Calculated properties

Formula	Functional	Result
O2 on Ru(0001) at -3% strain, with oxygen at 3/8 ML, away from the pair	PET-MAD (a learned potential)	E_act (O2 diss.) 0.00 eV; O2 dissociative chemisorption energy -5.81 eV
Σ19(116) grain boundary in Ir (structure 2) with vacancies at both the loose and the tight site	PET-MAD (a learned potential)	GB segregation energy E_seg per defect -1.03 eV; grain boundary energy 2.04 J/m²; excess volume per unit area 0.611 Å
N hopping along Si¹⁺-B(for O)-As(for Si³⁺) at a Si(001)/SiO2 interface, model B (across 31: Si-O-Si 167°) at +8.5% strain with charge +1	HSE06 (CP2K, on relaxed structures, mesh: 1)	reaction energy of the hop -0.169 eV; activation barrier E_a for the diffusion jump 2.60 eV
Σ17(530) copper boundary in its second atomic arrangement	LDA (CP2K, unrelaxed, minimal basis)	grain boundary specific resistivity 0.2008 fΩ m²